Calculated properties

## gaseous Fe(CO)3(PF3)⁺, doublet, cation of: tricarbonyl(trifluorophosphine)iron
ωB97X-D3(BJ) results
remark: a ground state's spin is unsure
Fe-C distance (center to ligand): 1.887 Å
Fe-P distance: 2.219 Å
smallest C-Fe-C angle: 90 degrees
largest C-Fe-C angle: 179 degrees
smallest C-Fe-P angle: 90 degrees
largest C-Fe-P angle: 179 degrees